Simulation summary

## Mg2Zn2CdS5 (Cm)
PBEsol+D3(BJ) results
remark: doubtful: it includes the strain energy of another functional's geometry
E_mix (ref. Mg2Zn3S5 and Mg2Cd3S5, both Imm2): 3.446 meV atom⁻¹